CH₃NCH on the Al-terminated (101̄1) surface of Ni₂Al₃ | rev-vdW-DF2 | net atoms-in-molecules (AIM) charge of the adsorbate: -2.24 e | adsorbate-induced work function change, one adsorbate per 1.21 nm²: -0.25 eV | wavenumber of the stiffest harmonic adsorbate mode: 2981 cm^-1
Si (silicon), gold–tin defect pair (Au_Si–Sn_Si), N↑ − N↓ equivalent to 1 μB at q = 0 and 0 μB at q = -1 | HISS (remark: this method missed its lab check) | acceptor level (0/-) above Ev: 0.93 eV | acceptor level (0/-) below Ec: 0.49 eV
diamond (carbon), zinc substitutional (Zn_C), charge -1, spin 1/2, about C3v symmetry, nucleus: Zn with 4 C at 1.78 to 1.85 Å, part of the defect, 1.85 Å from the atom with the most spin | r²SCAN on HSE06 geometries | eQV_zz/h (⁶⁷Zn): 84.6 MHz | site spin magnetisation (Voronoi-cell integration): 0.135 electrons
polar orthorhombic (Pca21) Hf0.5Zr0.5O2 with Ba on 6.25% of the cation sites and W on 6.25% of the cation sites, stress-free, one quasi-random Hf14Zr14Ba2W2O64 cell | r²SCAN+rVV10 | ⟨Z*⟩ of Ba: 2.91 e | ⟨Z*⟩ of Hf: 5.28 e | ⟨Z*⟩ of Zr: 5.37 e | ⟨Z*⟩ of W: 6.71 e | ⟨Z*⟩ of O: -2.63 e
OOH on CH₃/Ru(0001) at a precoverage of 5.9 CH₃/nm², surface cell area 1.02 nm² | rev-vdW-DF2 (remark: an adsorbed state may be short-lived) | minimum adsorbate–surface O–Ru distance: 1.97 Å | d(O–O) in the adsorbate: 1.52 Å | O–H bond distance in the adsorbate: 0.98 Å
SiO₂(101) (α-cristobalite, 4.9 single silanols/nm²), band of the rock of CH3 bonded to N (mixed with the antisymmetric N-C stretch of CH3 bonded to N; the 3rd highest in wavenumber of 3 such; one mode per cell) at the reacting site after the step O-SiMe3* + Sn(NMe2)4 → O-Sn(NMe2)3* + SiMe3(NMe2) (earlier: SiMe3(NMe2) binds at O-H and loses NMe2 as HNMe2), cell area 1.6 nm² | r²SCAN+rVV10 (remark: the product may have lower forms) | contrib. of named motion to band: 49 %
Cl diffusion along the fcc Ir Σ3[11̄0](112) STGB | RPBE (remark: the same calculation in r2SCAN missed its lab check) | excess energy of Cl on a substitutional site over the most favorable Cl configuration there: 0.00 eV | E(Cl_Ir + V_Ir pair) − E(most stable Cl state there): 0.52 eV | excess energy of interstitial or interstitialcy Cl over the most favorable Cl state there: 1.95 eV
beta-gallia, carbon–lithium defect pair (C_O–Li_Ga), q = +2, on the O site (3 Ga, 1.84–1.94 Å), the O site (4 Ga, 1.87–2.07 Å) and the Ga site (6 O, 1.94–2.08 Å) | r²SCAN (remark: such values missed their lab check, which had only other elements) | initial-state shift in Ga 2p core-electron binding energy (ΔCEBE) from its perfect-crystal value, for a single atom 2.7 Å from the defect center: 1.08 eV | initial-state shift in Ga 2p core-electron binding energy (ΔCEBE) from its perfect-crystal value, for a single atom 2.9 Å from the defect center: 0.98 eV | initial-state Ga 2p ΔBE referenced to the defect-free host (1 atom, distance to defect center 3.0 Å, algebraic minimum over 2 nonequivalent sites at that distance): 0.97 eV | Ga 2p BE shift vs. defect-free bulk in the initial-state approximation (single atom 3.0 Å from the defect centre, higher-valued of 2 environments at this distance): 1.05 eV | initial-state shift in Ga 2p core-electron binding energy (ΔCEBE) from its perfect-crystal value, for a single atom 3.4 Å from the defect center: 0.94 eV | initial-state Ga 2p ΔBE referenced to the defect-free host (1 atom, distance to defect center 3.7 Å, algebraic minimum over 2 nonequivalent sites at that distance): 0.92 eV
BP (F-43m) with Ge on 1.56% of the B sites (6.7×10²⁰ cm⁻³), periodic array of neutral dopants, at the undoped r2SCAN lattice, no spin-orbit coupling | HSE06 on r²SCAN geometries (remark: this method missed its lab check) | calculated dopant-induced band-gap change ΔEg between host-derived band edges: -0.072 eV
amorphous-phase InGaZnO₄, O atom (bonded to 2 In and 1 Ga; 3.16 Å from the defect) at interstitial H (charge +1; as a hydroxyl; nearest metals Ga at 2.3 Å, In at 2.5 Å, Zn at 2.5 Å, In at 2.8 Å and In at 3.4 Å) | r²SCAN (remark: not checked against measurements; a learned potential made the glass; includes a lasting rearrangement of the glass; without the cell's charged background, about 0.2 eV higher per unit of positive charge; with the core hole its sign may differ) | ΔEB(O 1s, initial state) with respect to the pristine-film O average: -0.77 eV | ΔEB(O 1s, initial state) with respect to the same site in the defect-free cell: -0.19 eV
monoclinic P21/c ZrO₂ co-doped with Sr (6.25%) and Ta (12.5%) on the cation sublattice, fully relaxed Zr₂₆Ta₄Sr₂O₆₄ supercell, one special quasi-random structure | r²SCAN+rVV10 | O effective coordination number: 3.3 | average bond length lav of O: 2.130 Å
gaseous IrCp(CO)(thf), name: carbonyl(cyclopentadienyl)(tetrahydrofuran)iridium | PBE0-D3(BJ)//ωB97X-D3(BJ) (remark: not checked against measurements) | vertical IE: 6.06 eV | adiabatic ionization potential: 5.82 eV | EA (adiabatic, anion made up of loosely associated fragments): 0.87 eV | vertical photodetachment energy of the anion (loosely associated fragments): 2.00 eV
hydroxylated m-HfO₂(1̄11) with 2.3 terminal and 2.3 bridging OH groups per nm², band of the bend of OH bonded to two Hf (the lower in wavenumber of 2 such; 2 modes per cell) at the reacting site before the step O-H* + Si(nPr)Cl3 → O-Si(nPr)Cl2* + HCl, cell area 1.3 nm² | GGA-PBEsol (remark: not checked against measurements) | IR band intensity per simulation cell (electric field along the surface normal): 43 km/mol
reaction MoH2(EtCp)2* → MoH2(cyclo[C(CHCH3)CHCHCHCH])(EtCp)* + H* on Mo(110) precovered with 9.1 NH per nm², surface cell area 1.75 nm² | optB88-vdW//rev-vdW-DF2 (remark: the same calculation in rev-vdW-DF2 missed its lab check on clean surfaces' barriers; the layer rearranges into a higher form than its reference, and a lower one may exist; an adsorbate's ring lies on the surface, and has nearly left its metal; the layer has a lower arrangement that the search missed) | barrier height from the adsorbed reactant to the transition state: 0.60 eV
4H-silicon carbide, carbon–chlorine defect pair (C_Si–Cl_C), 4H polytype, charge 0, spin 1/2, on the hexagonal site of C and the quasi-cubic site of Si, about Cs symmetry, nucleus: Cl with 3 Si at 2.18 to 2.51 Å, part of the defect, 2.51 Å from the atom with the most spin | r²SCAN on HSE06 geometries (remark: the isotropic part lacks core polarization; in a test radical the isotropic part was over 25% off the all-electron value) | ³⁵Cl isotropic hyperfine coupling constant: 32.4 MHz | A_aniso(³⁵Cl) (A∥ = A_iso + 2A_aniso): 2.54 MHz
hexagonal lanthanum(III) oxide, carbon atom occupying a lanthanum lattice site (C_La), total magnetic moment 0 μB for q = -1 and 1 μB for q = -2, metastable configuration at q = -1 | r²SCAN (remark: it has rearranged away from the named sites; one charge is never the lowest (negative U); the same atoms are lower as another defect; from an extrapolated curve; such values missed their lab check) | Franck–Condon relaxation energy in charge state -2 after a vertical transition from charge state -1: 1.03 eV | Huang-Rhys parameter for charge state -2, from the relaxed geometry of charge state -1: 29
atom of aluminum replacing scandium at the coincidence interface joining the (111) face of Al₃Sc to the (0001) face of ruthenium, 1 antisite per 0.87 nm², 3:13 surface-cell coincidence, twist 16.1°, Ru strain 2.7% and 2.7% | r²SCAN (remark: not checked against measurements; an idealized interface, with no sites tried inside the Ru; the conductor would break within itself first) | free-surface segregation energy from a substitutional site in bulk Al3Sc (negative if bound) (antisite atom on the Ru fracture surface): -0.86 eV
amorphous In-Ga-Zn oxide (In:Ga:Zn = 1:3:2), Zn atom (bonded to 5 O at 1.95 to 2.32 Å), defect-free, quenched sample 6 | LAK on r²SCAN geometries (remark: such values missed their lab check; a learned potential made the glass) | ⁶⁷Zn quadrupole coupling constant (C_Q): -23.0 MHz
amorphous In-Ga-Zn oxide (In:Ga:Zn = 3:1:1), O atom (bonded to 2 In and 1 Ga; 3.86 Å from the defect) at interstitial H (charge +1; as a hydroxyl; nearest metals In at 2.4 Å, Zn at 2.6 Å, In at 2.6 Å, In at 2.9 Å and Ga at 3.0 Å) | LAK on r²SCAN geometries (remark: such values missed their lab check; a learned potential made the glass) | ¹⁷O quadrupole coupling constant (C_Q): 4.03 MHz
bare rutile TiO₂(110), ordered monolayer of the carboxylic acid C5H10O2 (R-COOH → RCOO* + H*, R = butyl, H* on a surface anion), coverage 3.49 molecules nm⁻², 2 per surface cell | BEEF-vdW on rev-vdW-DF2 geometries (remark: not checked against measurements; sensitive to the slab's thickness; protons moved, so the layer isn't quite the equation's product) | reaction energy per molecule relative to the uncoated surface and gas-phase molecules (negative = favorable): -1.42 eV
SiO₂ over Si₃N₄, Si atom (bonded to 2 O at 1.62 to 1.63 Å, 1 N at 1.73 Å and 1 Si at 2.38 Å; 1.4 Å from the defect's centre; 0.5 Å into the amorphous SiO2 from the interface) at an O vacancy (charge 0; 0.4 Å into the amorphous SiO2 from the interface) in a stack | PBEsol ΔSCF on HSE06 geometries (remark: atoms' shifts narrowly missed their lab check; one small model of the interface; the frozen core made Si's shifts 12% too large in test molecules; includes this model's interface dipole) | Si 2p core-electron binding energy shift (ΔCEBE), zeroed at the interior average of the amorphous Si₃N₄ film without the defect: 0.15 eV | initial-state term of the Si 2p XPS chemical shift, measured from the mean peak position within the amorphous Si₃N₄ layer of the model without the defect: -0.08 eV | Si 2p binding energy shift arising from final-state effects, relative to the average line inside the amorphous Si₃N₄ in the absence of the defect: 0.23 eV
CdTe (F-43m) with Cl on 1.56% of the Te sites (2.3×10²⁰ cm⁻³), periodic array of neutral dopants, at the undoped r2SCAN+rVV10 lattice, no spin-orbit coupling | r²SCAN (remark: not checked against measurements) | ΔE_VBM (doped minus undoped, host cores aligned): -0.026 eV | valence-band-edge spectral weight after doping: 96 % | VBM weight on Cl: 0.1 % | CBM shift upon doping, with host-core alignment: -0.084 eV | spectral weight retained by the conduction band edge: 95 % | Cl character of the CBM: 0.8 %
(0001)-cut slab of B4 (wurtzite, P63mc) AlN with 2 cationic layers and vacuum on both sides, 2×2 slab model with a 33 Å² cross section, F⁻/H⁺ added to the positive/negative side, 3 per side | r²SCAN+rVV10 (remark: not checked against measurements; sensitive to the arrangement of H; the k-mesh can miss a band edge) | electron affinity from the bulk CBM at the positive polar surface: 2.63 eV | electron affinity of the P− face measured from the bulk EC: -0.45 eV
NH₂ adsorbed on β-Si₃N₄(0001) carrying 6.0 Cl atoms and 6.0 NH groups per square nanometre, molecular adsorption, coverage 0.67 nm⁻² | r²SCAN+rVV10 (remark: not checked against measurements; at best metastable, as a reacted form is lower in r2SCAN+rVV10) | adsorption energy E_ads (negative = exothermic): -0.17 eV